First-principles data

Cd2AsF [P-6m2] by SevenNet-0 (machine-learned potential) (remark: without LO-TO splitting) -> highest zone-center phonon 191 cm-1